Calculated properties

With ωB97M-V//ωB97X-D3(BJ), we obtain for the gas-phase dissociative ionization e⁻ + AsH(NMe2) → AsH + NMe2⁺ (rearranged) + 2 e⁻ (remark: not checked against measurements) a thermochemical reaction threshold ΔE(0 K) of 8.10 eV.
With ωB97M-V//ωB97X-D3(BJ), we obtain for the reaction Co(CF3)(CO)4(g) + e⁻ → Co(CO)4(g) + CF3⁻(g) (remark: not checked against measurements; the double hybrid and the other functionals disagree) a thermochemical reaction threshold ΔE(0 K) of 0.36 eV.